{"compound": "NaCO₂", "space_group": "P2₁/c, no. 14", "method": "GLLB-SC", "remark": "doubtful: the differences between the cells may be largely numerical noise or rounding", "me* [m_e]": 4.44}
{"compound": "ordered Mg₀.₂Zn₀.₈O", "space_group": "I4̄m2, no. 119", "system": "-1.5% biaxial strain in the (100) plane", "method": "PBE", "me* [m_e]": 0.19}
{"compound": "Cs₅LiS₆ (cesium lithium sulfide)", "space_group": "Amm2, no. 38", "method": "r²SCAN", "me* [m_e]": 0.91}
{"compound": "Sc₅In₂N₇ (scandium indium nitride)", "space_group": "C2/m, no. 12", "method": "PBE", "me* [m_e]": 0.41}
{"compound": "cadmium iodide", "system": "2D sheet", "method": "PBE", "me* [m_e]": 0.50}
{"compound": "LaYGeI₂", "system": "2D sheet, -0.75% biaxial strain in its plane", "method": "r²SCAN", "me* [m_e]": 0.28}
{"compound": "ordered Ba₀.₅Sr₀.₅TiO₃", "space_group": "P4/mmm, no. 123", "system": "-1.2% uniaxial strain along [100]", "method": "RPBE", "me* [m_e]": 0.60}
{"compound": "ordered GeS₀.₂₅Se₀.₂₅Te₀.₅", "space_group": "Pm, no. 6", "system": "+3.38% shear strain between [100] and [010]", "method": "GLLB-SC", "me* [m_e]": 0.32}
{"compound": "H₂ZrTeO₆", "space_group": "R3̄, no. 148", "method": "mBJ", "me* [m_e]": 1.04}
{"compound": "In₂GaAl₃N₆ (indium gallium aluminum nitride)", "space_group": "Cm, no. 8", "system": "+3% shear strain between [100] and [010]", "method": "PBEsol", "me* [m_e]": 0.20}
{"compound": "ordered In₀.₅Ga₀.₅S₀.₅Se₀.₅", "system": "2D sheet", "method": "LDA", "me* [m_e]": 0.19}
{"compound": "ordered Si₀.₁Ge₀.₉", "space_group": "Imm2, no. 44", "method": "r²SCAN", "remark": "doubtful", "me* [m_e]": 0.13}